DFT results

- SnSi2Ge3 in C222: PET-MAD-S 1.6 (machine-learned potential) energy of formation 0.1 eV/atom
- Ag3In in Cmmm: r2SCAN meta-GGA (remark: doubtful: it includes the strain energy of another functional's geometry) energy of formation 0.1 eV/atom
- BaSrZr₂O₆ in Fm3̄m: DFT-LDA (remark: doubtful: it includes the strain energy of another functional's geometry) energy of formation -3.7 eV/atom
- YAl3B2N6 in P3m1: PET-MAD-S 1.6 (machine-learned potential) energy of formation -1.0 eV/atom
- Ge3S2Te in P-3m1: PET-MAD-S 1.6 (machine-learned potential) energy of formation -0.1 eV/atom
- W3HfSi5 in Cm: MACE-MPA-0 (machine-learned potential) energy of formation -0.3 eV/atom
- Y₃ScSi₆N₈O₆ in Cm: MACE-MPA-0 (machine-learned potential) energy of formation -2.2 eV/atom
- CdHg2Zn5S8 in Pm: PET-OMat-S (machine-learned potential) energy of formation -0.6 eV/atom
- Li₃Mn₄FeO₈ in P1̄: PBE+U energy of formation -2.0 eV/atom
- ScInN₂ in R3̄m: GGA-PBE (remark: doubtful: it includes the strain energy of another functional's geometry) energy of formation -0.8 eV/atom
- Fe₃Ir₄In in Pmmm: r2SCAN meta-GGA (remark: doubtful: it includes the strain energy of another functional's geometry) energy of formation -0.1 eV/atom
- Ti3W9Al4 in C2: MACE-MPA-0 (machine-learned potential) energy of formation -0.1 eV/atom